intermetallic MgPt2Al (P4/mmm) by HISS => near-Fermi-level density of states (DOS, window half-width ≈ 0.2 eV) 0.198 states/eV per atom, ⟨vF⟩ 9.973 10⁵ m/s, G_VRH 81.52 GPa, VRH-averaged elastic modulus E 209.6 GPa, second-order elastic constant C11 296.5 GPa, second-order elastic constant C12 75.33 GPa
manganese cadmium selenide MnCdSe2 (R-3m) by DFT-PBEsol => near-Fermi-level density of states (DOS, window half-width ≈ 0.2 eV) 0.519 states/eV per atom, ⟨vF⟩ 3.994 10⁵ m/s, electron spin polarization in an energy window around EF -26.81 %, second-order elastic constant C11 65.43 GPa, second-order elastic constant C12 11.84 GPa, second-order elastic constant C13 23.69 GPa
HfNb2Pt (P42/mmc) by vdW-DF => near-Fermi-level density of states (DOS, window half-width ≈ 0.2 eV) 0.746 states/eV per atom
MgAgSe2O6 (C2/m), +2.4% strain applied along the [100] axis by SCAN => near-Fermi-level density of states (DOS, window half-width ≈ 0.2 eV) 0.230 states/eV per atom
ordered AuIn0.2Al0.8 (P4/mmm) by DFT-HSE06 => near-Fermi-level density of states (DOS, window half-width ≈ 0.2 eV) 0.288 states/eV per atom
intermetallic MgPt2In (P4/mmm) by DFT-r2SCAN => near-Fermi-level density of states (DOS, window half-width ≈ 0.2 eV) 0.255 states/eV per atom, unscreened plasma energy averaged over polarisation directions 7.201 eV, ħω_p,ab 6.033 eV, Drude plasma frequency for light polarized along c 9.098 eV, ⟨ρλ⟩ (orientational average) 12.07 10⁻¹⁶ Ω m², in-plane ρλ product 17.14 10⁻¹⁶ Ω m²
intermetallic AgAl5 (P1), with the lattice vectors of MgAl5 by DFT (LDA) (remark: doubtful) => near-Fermi-level density of states (DOS, window half-width ≈ 0.2 eV) 0.413 states/eV per atom
intermetallic Mg7Ga (P-6m2) by DFT-PBEsol => near-Fermi-level density of states (DOS, window half-width ≈ 0.2 eV) 0.415 states/eV per atom
intermetallic TaPt2Cu (Pmmm) by DFT (LDA) => near-Fermi-level density of states (DOS, window half-width ≈ 0.2 eV) 0.470 states/eV per atom, ⟨vF⟩ 5.866 10⁵ m/s
intermetallic Ni4Ag (R-3m), with the lattice vectors of Pd4Ag by PBEsol+SOC => near-Fermi-level density of states (DOS, window half-width ≈ 0.2 eV) 1.872 states/eV per atom, highest spin moment of any atom 0.708 μ_B, maximum absolute site-resolved orbital moment m_orb 0.080 μ_B
triiron aluminide (Fm-3m), +2.4% isotropic strain within the (111) plane by DFT (LDA) => near-Fermi-level density of states (DOS, window half-width ≈ 0.2 eV) 1.044 states/eV per atom, ⟨vF⟩ 2.297 10⁵ m/s, electron spin polarization in an energy window around EF -53.75 %, highest spin moment of any atom 2.453 μ_B [measured: unstrained Fe3Al (ordered bcc, Fm-3m): ordered moment 2.14 μB (for Fe, Fe site with eight Fe neighbours)]
intermetallic Pd3In (Pm-3m), +2% strain along the [001] axis, no transverse cell relaxation by mBEEF => near-Fermi-level density of states (DOS, window half-width ≈ 0.2 eV) 0.791 states/eV per atom, ⟨vF⟩ 3.663 10⁵ m/s, strain energy per atom 3.227 meV/atom, uniaxial stress (tension positive) 3.214 GPa